Crystal & Space group & Theory & Remark & ΔHf [eV/atom] \\
\hline
Hg3AsS4Cl & P63mc, #186 & RPBE & it relaxed far from the starting structure & -0.14 \\